DFT results

[PBEsol ΔSCF on r²SCAN+rVV10 geometries] bare Pt(111), surface Pt atom (bonded to 9 Pt, and to W of the adsorbate; 0.3 Å above the adsorbate-free surface's top heavy atom) beside the adsorbed product of the step WF6 → WF5* + F*, coverage 0.94 per nm² (remark: its lab check passed, but had no case like this; the program warned about the relaxation's electronic state; the product may have lower forms): binding energy of the Pt 4f7/2 photoemission line (zero at the Fermi level, calibrated using one measured line) = 71.68 eV, Pt 4f7/2 binding energy shift relative to the substrate peak = 0.62 eV